trigonal lead thulium manganese sulfide Pb2Tm6MnS14 [P3]; Boltzmann equation in r2SCAN (remark: without scattering by spins); lattice thermal conductivity anisotropy κ_max/κ_min at room temperature (r2SCAN): 1.48; lowest directional κL at room temperature (r2SCAN): 0.56 W/mK; average κL at room temperature (BTE, r2SCAN): 0.65 W/mK
monoclinic lithium nickel fluoride Li2Ni3F8 [C2/m]; Boltzmann equation in r2SCAN (remark: without scattering by spins); lattice thermal conductivity anisotropy κ_max/κ_min at room temperature (r2SCAN): 3.35; lowest directional κL at room temperature (r2SCAN): 3.75 W/mK; average κL at room temperature (BTE, r2SCAN): 9.41 W/mK
trigonal BaMnTeO6 [P312]; Boltzmann equation in r2SCAN (remark: without scattering by spins); lattice thermal conductivity anisotropy κ_max/κ_min at room temperature (r2SCAN): 2.02; lowest directional κL at room temperature (r2SCAN): 4.84 W/mK; average κL at room temperature (BTE, r2SCAN): 8.14 W/mK
hexagonal zirconium molybdenum oxide Zr9Mo4O3 [P63/mmc]; Boltzmann equation in r2SCAN (remark: without scattering by electrons; metallic, and in good metals electrons carry most of the heat; the lattice part leaves out scattering by electrons, so may be too high); lattice thermal conductivity anisotropy κ_max/κ_min at room temperature (r2SCAN): 1.36; lowest directional κL at room temperature (r2SCAN): 8.84 W/mK; average κL at room temperature (BTE, r2SCAN): 9.90 W/mK
Ca2YbO3 [P-3m1]; Boltzmann equation in r2SCAN (remark: without scattering by electrons); lattice thermal conductivity anisotropy κ_max/κ_min at room temperature (r2SCAN): 2.35; lowest directional κL at room temperature (r2SCAN): 5.06 W/mK; average κL at room temperature (BTE, r2SCAN): 9.60 W/mK
orthorhombic yttrium cobalt oxide Y3CoO6 [Cmc21]; Boltzmann equation in r2SCAN (remark: without scattering by spins); lattice thermal conductivity anisotropy κ_max/κ_min at room temperature (r2SCAN): 1.66; lowest directional κL at room temperature (r2SCAN): 2.93 W/mK; average κL at room temperature (BTE, r2SCAN): 3.70 W/mK
SrTi2Nb2O6 [P4/mmm]; Boltzmann equation in r2SCAN (remark: without scattering by electrons; metallic, and in good metals electrons carry most of the heat; the lattice part leaves out scattering by electrons, so may be too high); lattice thermal conductivity anisotropy κ_max/κ_min at room temperature (r2SCAN): 1.83; lowest directional κL at room temperature (r2SCAN): 3.43 W/mK; average κL at room temperature (BTE, r2SCAN): 5.34 W/mK
Ag6SiO4(SO4) [I41/amd]; Boltzmann equation in r2SCAN (remark: without scattering by electrons); lattice thermal conductivity anisotropy κ_max/κ_min at room temperature (r2SCAN): 1.23; lowest directional κL at room temperature (r2SCAN): 1.20 W/mK; average κL at room temperature (BTE, r2SCAN): 1.30 W/mK
monoclinic cesium iron oxide Cs3FeO3 [P21/c]; Boltzmann equation in r2SCAN (remark: without scattering by spins); lattice thermal conductivity anisotropy κ_max/κ_min at room temperature (r2SCAN): 1.35; lowest directional κL at room temperature (r2SCAN): 0.45 W/mK; average κL at room temperature (BTE, r2SCAN): 0.50 W/mK
monoclinic barium indium oxide Ba6In2O [P21/c]; Boltzmann equation in r2SCAN (remark: without scattering by electrons or spins; metallic, and in good metals electrons carry most of the heat; the lattice part leaves out scattering by electrons, so may be too high); lattice thermal conductivity anisotropy κ_max/κ_min at room temperature (r2SCAN): 1.11; lowest directional κL at room temperature (r2SCAN): 0.33 W/mK; average κL at room temperature (BTE, r2SCAN): 0.35 W/mK
Ba3Ir2O9 [R-3c]; Boltzmann equation in r2SCAN (remark: without scattering by spins); lattice thermal conductivity anisotropy κ_max/κ_min at room temperature (r2SCAN): 1.04; lowest directional κL at room temperature (r2SCAN): 1.96 W/mK; average κL at room temperature (BTE, r2SCAN): 2.01 W/mK
triclinic V2Si2O7 [P-1]; Boltzmann equation in r2SCAN (remark: without scattering by spins); lattice thermal conductivity anisotropy κ_max/κ_min at room temperature (r2SCAN): 1.04; lowest directional κL at room temperature (r2SCAN): 6.92 W/mK; average κL at room temperature (BTE, r2SCAN): 7.04 W/mK
Ba6AgO2 [C2/c]; Boltzmann equation in r2SCAN (remark: without scattering by electrons; metallic, and in good metals electrons carry most of the heat; the lattice part leaves out scattering by electrons, so may be too high); lattice thermal conductivity anisotropy κ_max/κ_min at room temperature (r2SCAN): 1.24; lowest directional κL at room temperature (r2SCAN): 0.45 W/mK; average κL at room temperature (BTE, r2SCAN): 0.50 W/mK
orthorhombic LiCoSbO4 [Imma]; Boltzmann equation in r2SCAN (remark: without scattering by spins); lattice thermal conductivity anisotropy κ_max/κ_min at room temperature (r2SCAN): 1.66; lowest directional κL at room temperature (r2SCAN): 9.70 W/mK; average κL at room temperature (BTE, r2SCAN): 11.84 W/mK
Mg2CdSe3 [Cc]; Boltzmann equation in r2SCAN; lattice thermal conductivity anisotropy κ_max/κ_min at room temperature (r2SCAN): 1.15; lowest directional κL at room temperature (r2SCAN): 5.53 W/mK; mean relative phonon linewidth at room temperature (r2SCAN): 0.9 %; average κL at room temperature (BTE, r2SCAN): 5.86 W/mK
monoclinic Cu2HgGeTe2S2 [C2]; Boltzmann equation in r2SCAN (remark: without scattering by electrons); lattice thermal conductivity anisotropy κ_max/κ_min at room temperature (r2SCAN): 1.33; lowest directional κL at room temperature (r2SCAN): 1.31 W/mK; average κL at room temperature (BTE, r2SCAN): 1.52 W/mK
triclinic copper vanadium fluoride CuVF6 [P-1]; Boltzmann equation in r2SCAN (remark: without scattering by spins); lattice thermal conductivity anisotropy κ_max/κ_min at room temperature (r2SCAN): 2.99; lowest directional κL at room temperature (r2SCAN): 2.05 W/mK; average κL at room temperature (BTE, r2SCAN): 4.09 W/mK
defect chalcopyrite cobalt thiogallate; Boltzmann equation in r2SCAN (remark: without scattering by spins); lattice thermal conductivity anisotropy κ_max/κ_min at room temperature (r2SCAN): 1.3; lowest directional κL at room temperature (r2SCAN): 15.35 W/mK; average κL at room temperature (BTE, r2SCAN): 16.87 W/mK
BaMn2P2 [I4/mmm]; Boltzmann equation in r2SCAN (remark: without scattering by spins); lattice thermal conductivity anisotropy κ_max/κ_min at room temperature (r2SCAN): 1.96; lowest directional κL at room temperature (r2SCAN): 3.47 W/mK; average κL at room temperature (BTE, r2SCAN): 5.70 W/mK
orthorhombic lithium nickel manganese oxide LiNiMnO4 [Imma]; Boltzmann equation in r2SCAN (remark: without scattering by spins); lattice thermal conductivity anisotropy κ_max/κ_min at room temperature (r2SCAN): 1.34; lowest directional κL at room temperature (r2SCAN): 17.05 W/mK; average κL at room temperature (BTE, r2SCAN): 20.72 W/mK
rhombohedral manganese titanium selenide MnTi3Se6 [R-3]; Boltzmann equation in r2SCAN (remark: without scattering by electrons or spins); lattice thermal conductivity anisotropy κ_max/κ_min at room temperature (r2SCAN): 2.03; lowest directional κL at room temperature (r2SCAN): 1.53 W/mK; average κL at room temperature (BTE, r2SCAN): 2.59 W/mK
monoclinic ordered Sc2Te2.5Se0.5 [C2/m]; Boltzmann equation in r2SCAN (remark: without scattering by electrons); lattice thermal conductivity anisotropy κ_max/κ_min at room temperature (r2SCAN): 2.45; lowest directional κL at room temperature (r2SCAN): 1.39 W/mK; average κL at room temperature (BTE, r2SCAN): 2.27 W/mK
stannite Cu2HgGeTe4; Boltzmann equation in r2SCAN (remark: without scattering by electrons); lattice thermal conductivity anisotropy κ_max/κ_min at room temperature (r2SCAN): 1.25; lowest directional κL at room temperature (r2SCAN): 2.27 W/mK; average κL at room temperature (BTE, r2SCAN): 2.66 W/mK
YFeSbO6 [C2]; Boltzmann equation in r2SCAN (remark: without scattering by spins); lattice thermal conductivity anisotropy κ_max/κ_min at room temperature (r2SCAN): 1.31; lowest directional κL at room temperature (r2SCAN): 6.72 W/mK; average κL at room temperature (BTE, r2SCAN): 7.90 W/mK